DFT results

MS2 predicts that the Ba2P(10-11) surface (R-3m) (thickness t = 11.7 Å) (remark: doubtful: it includes the strain energy of another functional's geometry) has a surface energy γ of 0.4 J/m².

DFT (PBEsol) gives B2Nb2O7S (Cm) a ΔHf of -2.3 eV/atom.